Calculated properties

Compound	Symmetry	Method	Total magnetic moment per atom [μ_B/atom]
VNi8Si2	Immm	r2SCAN	0.00